{"compound": "CN4Si2", "space_group": "Aea2", "system": "K dopant on a C site (KC)", "method": "DD-RSH-CAM", "remark": "this charge state isn't settled", "d_NN(K–N) at q = 0 [Å]": 2.45, "magnitude of the K displacement from its lattice site for defect charge 0 [Å]": 2.45, "d_NN(K–N) at q = -2 [Å]": 2.54, "magnitude of the K displacement from its lattice site for defect charge -2 [Å]": 1.51}